Calculated properties

Calculations on Pd3PtZn4 in Pmmm with r2SCAN meta-GGA yield a colour CIELAB (L*) of 79, a colour CIELAB (a*) of 3, a colour CIELAB (b*) of 7 and a colour CIELAB (C*) of 8.
Calculations on Ga4Zn2Sr3 in P-6m2 with r2SCAN meta-GGA yield a colour CIELAB (L*) of 77, a colour CIELAB (a*) of -4, a colour CIELAB (b*) of 16 and a colour CIELAB (C*) of 17.